crystal, symmetry, system, method, remark, result
monoclinic HfO₂, P2₁/c, "silicon–sulfur defect pair (Si_Hf–S_O), charge -1, spin 1/2, on the O site with 4 Hf at a mean 2.20 Å, about C1 symmetry, nucleus: Hf with 6 O at 2.03 to 2.21 Å and 1 S at 2.50 Å, 4.33 Å from the atom with the most spin", PBEsol on HSE06 geometries, this charge is never the stable one, net spin within the atom's Voronoi cell 0.059 electrons
cubic Y2O3, Ia-3, "Si on Y's site, charge +2, spin 1/2, on the Y site with 6 O at a mean 2.28 Å, about C1 symmetry, nucleus: Y with 6 O at 2.21 to 2.53 Å, 2.34 Å from the atom with the most spin", PBEsol on HSE06 geometries, -, net spin within the atom's Voronoi cell -0.005 electrons
4H-SiC, -, "fluorine–arsenic defect pair (F_C–As_Si), 4H polytype, charge +1, spin 1/2, on the hexagonal site of Si and the quasi-cubic site of C, about C1 symmetry, nucleus: Si with 4 C at 1.88 to 1.89 Å, 2.94 Å from the atom with the most spin", r²SCAN on HSE06 geometries, -, net spin within the atom's Voronoi cell 0.026 electrons
c-Si, -, "sulfur–germanium defect pair (S_Si–Ge_Si), charge +1, spin 1/2, about C3v symmetry, nucleus: Si with 1 S at 2.34 Å and 3 Si at 2.34 to 2.37 Å, 4.19 Å from the atom with the most spin, mean of 3 alike", HSE, -, net spin within the atom's Voronoi cell 0.039 electrons; p-projected spin magnetization within the atom's PAW sphere 0.012 electrons; d-projected spin magnetization within the atom's PAW sphere 0.001 electrons
monoclinic ZrO2, P21/c, "Ru on Zr's site, charge 0, spin 1, about C1 symmetry, nucleus: Ru with 6 O at 1.89 to 2.17 Å, part of the defect and with the most spin", DD-PBE0 on HSE06 geometries, -, net spin within the atom's Voronoi cell 1.569 electrons
zinc-blende InP, F4̄3m, "indium-site arsenic (As_In), charge +1, spin 1/2, about Td symmetry, nucleus: In with 4 P at 2.56 to 2.57 Å, 6.5 Å from the atom with the most spin, mean of 12 alike", DD-PBE0 on HSE06 geometries, -, net spin within the atom's Voronoi cell 0.003 electrons
α-quartz GeO₂, -, "hafnium–fluorine defect pair (Hf_Ge–F_O), charge 0, spin 1/2, about C1 symmetry, nucleus: Hf with 3 O at 1.90 to 1.93 Å and 1 F at 1.97 Å, part of the defect, 3.17 Å from the atom with the most spin", DD-PBE0 on HSE06 geometries, this charge is never the stable one, net spin within the atom's Voronoi cell 0.050 electrons
zinc-blende GaAs, F4̄3m, "titanium interstitial (Tiᵢ), charge +2, spin 1, about C3v symmetry, nucleus: Ga with 4 As at 2.44 to 2.49 Å, 4.7 Å from the atom with the most spin, mean of 6 alike", HSE, -, net spin within the atom's Voronoi cell 0.004 electrons; spin-up minus spin-down s occupation in the atom's PAW sphere 0.001 electrons; p-projected spin magnetization within the atom's PAW sphere 0.002 electrons
hexagonal La2O3, P-3m1, "Zr on La's site next to interstitial O, charge 0, spin 1/2, about Cs symmetry, nucleus: La with 8 O at 2.38 to 2.98 Å, 2.98 Å from the atom with the most spin, mean of 2 alike", r²SCAN on HSE06 geometries, this charge is never the stable one, net spin within the atom's Voronoi cell -0.008 electrons
β-Si₃N₄, -, "silicon-site technetium (Tc_Si), charge 0, spin 1/2, about Cs symmetry, nucleus: Si with 4 N at 1.71 to 1.75 Å, 3.27 Å from the atom with the most spin, mean of 2 alike", PBEsol on HSE06 geometries, -, net spin within the atom's Voronoi cell 0.007 electrons
α-Al₂O₃, R3̄c, "aluminum-site chromium (Cr_Al), charge -2, spin 5/2, about C3 symmetry, nucleus: Al with 6 O at 1.80 to 2.10 Å, 2.87 Å from the atom with the most spin, mean of 3 alike", DD-PBE0 on HSE06 geometries, -, net spin within the atom's Voronoi cell 0.007 electrons
ordered Hf₀.₅Zr₀.₅O₂, Pc, "nitrogen–nitrogen defect pair (N_O–N_O), polar orthorhombic phase, Hf and Zr in alternate (001) planes, charge +3, spin 1/2, on the O site with 2 Hf and 1 Zr at a mean 2.11 Å and the O site with 2 Hf and 2 Zr at a mean 2.19 Å, about C1 symmetry, nucleus: Hf with 6 O at 1.96 to 2.35 Å and 2 N at 2.21 to 2.70 Å, 2.7 Å from the atom with the most spin", HSE, -, net spin within the atom's Voronoi cell 0.031 electrons; spin-up minus spin-down s occupation in the atom's PAW sphere 0.002 electrons; p-projected spin magnetization within the atom's PAW sphere 0.004 electrons; d-projected spin magnetization within the atom's PAW sphere 0.025 electrons
wurtzite AlN, P6₃mc, "titanium–silicon defect pair (Ti_Al–Si_Al), charge -1, spin 3/2, about C1 symmetry, nucleus: Ti with 4 N at 2.07 to 2.24 Å, part of the defect and with the most spin", DD-PBE0 on HSE06 geometries, -, net spin within the atom's Voronoi cell 1.859 electrons
zinc-blende GaP, -, "vacancy–silicon defect pair (V_P–Si_Ga), charge -1, spin 1/2, about C1 symmetry, nucleus: Ga with 4 P at 2.35 to 2.37 Å, 4.0 Å from the atom with the most spin", r²SCAN on HSE06 geometries, "a lower, rearranged state exists", net spin within the atom's Voronoi cell 0.023 electrons